Q: What does GGA-PBEsol give for N3 Nb2 Ta1 (space group P-62m)?
A: The cell volume per atom is 10.6 Å^3/atom.